DFT results

Within r2SCAN+rVV10, a single Al adatom on Al(111) with 25% of the surface-layer atoms replaced by Au (remark: not checked against measurements; the added element's arrangement is assumed) is found to have a lowest hopping diffusion barrier of 0.223 eV and a surface exchange barrier of 0.353 eV. polar orthorhombic (Pca21) HfO2 with N on 3.12% of the anion sites and compensating vacancies on 1.56% of the O sites ((001) film at 0% biaxial strain, Hf32O61N2 cell, lowest unconstrained path found for polarization reversal in 32 formula units) was studied in r2SCAN+rVV10 (remark: not checked against measurements; the path passes a structure below both polar states), where its ΔEsw (switching barrier) equals 43.5 meV per formula unit. Within HISS, Ga on Si's site next to Zr on Si's site in α-quartz SiO2 (P3221) (net spin 2 μB at charge +1 and 1 μB at charge 0, in a metastable form at charge +1) (remark: the same atoms are lower as another defect; from an extrapolated curve; such values missed their lab check) is found to have a relaxation energy in charge state +1, from the equilibrium geometry of charge state 0 of 1.34 eV and a Huang–Rhys factor S for relaxation in charge state +1 from the geometry of charge state 0 of 41. the reaction BH2(NiPr2)⁺(g) → BH2⁺(g) + NiPr2(g) was studied in ωB97M-V//ωB97X-D3(BJ) (remark: not checked against measurements), where its ΔE_diss(0 K) equals 5.17 eV. Within PBEsol ΔSCF on r2SCAN+rVV10 geometries, a Br atom (bonded to Cu of the surface) of reacted HBr (split into Br (on Cu) and H (on O)) on Cu2O(111) (clean surface) (coverage 0.81 per nm²) (remark: not checked against measurements; another termination may be more stable; the surface is metastable, as it has a lower form; includes a rearrangement of the slab; other products may be lower) is found to have a Br 3d5/2 BE shift (reference: Br attached to H in HBr vapor) of -3.73 eV. Within ωB97M-V//r2SCAN+rVV10, the reaction Al* + F* + CF3COOH(g) → Al(CF3COO)* + HF(g) at a top Al atom (originally bonded to 6 F) on α-AlF3(01-12) at its sixfold site (1.92 nm² cell) (remark: not checked against measurements) is found to have a reaction energy of the ligand uptake step of -1.08 eV. the post-reaction complex of the ligand exchange TaH(CH3)3Cl + SiH4 → TaH2(CH3)3 + SiH3Cl in the gas phase (singlet) was studied in ωB97M-V//ωB97X-D3(BJ) (remark: not checked against measurements), where its enthalpy minus the summed enthalpies of the isolated reactants, all at 298 K equals 22.2 kJ/mol. Within PBEsol on HSE06 geometries, the point defect Re_Si in 4H-silicon carbide (4H polytype, charge +1, spin 1, on the quasi-cubic site of Si, about C3v symmetry, nucleus: C with 3 Si at 1.89 to 1.91 Å and 1 Re at 1.97 Å, 1.97 Å from the atom with the most spin, mean of 3 alike) is found to have a carbon-13 contact hyperfine coupling of -9.11 MHz, a ¹³C anisotropic hyperfine parameter b (A∥ = a + 2b) of -0.78 MHz and a local spin population from Voronoi analysis of 0.065 electrons. InN (space group P63mc) doped with 2.0×10²¹ cm⁻³ Te (6.25% of the N sublattice) (periodic array of neutral dopants, at the undoped r2SCAN lattice, no spin-orbit coupling) was studied in LAK on r2SCAN geometries (remark: not checked against measurements), where its EF relative to the CB edge (undoped host, equal number of excess electrons, jellium countercharge) equals 2.031 eV. Within r2SCAN with semicore states, an O atom (bonded to 4 Zn at 1.90 to 1.97 Å) in amorphous Ga-Zn oxide (Ga:Zn = 1:5) (defect-free, quenched sample 5) (remark: such values missed their lab check; a learned potential made the glass) is found to have a ¹⁷O QCC (C_Q) of -1.58 MHz. Within PBEsol (partly with r2SCAN force constants) + T-matrix and Boltzmann transport, the point defect C_N in β-silicon nitride (2c (on the threefold axis) N site, charge +1, C relaxed off the site, no free-carrier scattering, 1e20 defects/cm³) (remark: the same calculation in r2SCAN missed its lab check on dopants that give free carriers; the defect's scattering is probably a little low; this method makes the pure crystal's conductivity far too high) is found to have an average phonon-defect scattering rate at 2 THz due to force-constant changes only of 0.44 ns⁻¹, an average phonon-defect scattering rate at 3 THz due to force-constant changes only of 3.6 ns⁻¹, an average phonon-defect scattering rate at 4 THz due to force-constant changes only of 5.5 ns⁻¹, an average phonon-defect scattering rate at 6 THz due to force-constant changes only of 46 ns⁻¹, an average phonon-defect scattering rate at 8 THz due to force-constant changes only of 93 ns⁻¹ and an average phonon-defect scattering rate at 12 THz due to force-constant changes only of 100 ns⁻¹. The reaction Sb(CH3)3(g) → Sb(CH3)2* + CH3* (dissociative adsorption) at neighbouring atoms of two dimers in one row (bare Si and bare Si) on otherwise H-covered Si(001)-2×1 (2.36 nm² cell) was studied in RPBE//r2SCAN+rVV10 (remark: not checked against measurements), where its ΔE_ads before reaction (negative if bound) equals -0.69 eV and its reaction energy from separated reactants to product equals -2.14 eV.